Fe2CoNi (space group P4/mmm) | DFT-PBEsol | calculated band gap 0.00 eV
AlInGa4As6 (space group Cm), (010) surface, 6.1 Å film | HSE06@PBE | calculated band gap 0.78 eV
(11-20)-oriented rhombohedral ordered In0.2Ga0.8Sb surface (space group R3m), film thickness 4.4 Å | DFT-PBEsol | calculated band gap 0.94 eV
α-quartz GeO2 (space group P3221) | HSE06@PBE | calculated band gap 5.04 eV; vs lab value: band gap = 6.6 eV (hexagonal, quartz type)
Ga2Al3P5 (space group Cm), (010) surface, 7.7 Å film | HSE06@PBE | calculated band gap 2.13 eV
SnGe4Si (space group Imm2) | DFT-PBEsol | calculated band gap 0.00 eV
MgSiO3 (space group C2/m), (100) surface, 18.8 Å film | HSE06@PBE | calculated band gap 6.25 eV; vs lab value: bulk MgSiO3 (enstatite, Pbca): band gap = 8.8 eV (300 K, normal-incidence specular reflectance)
(0001)-oriented δ-Pd2Al3 surface (space group P-3m1), film thickness 20.9 Å | DFT (LDA) | calculated band gap 0.00 eV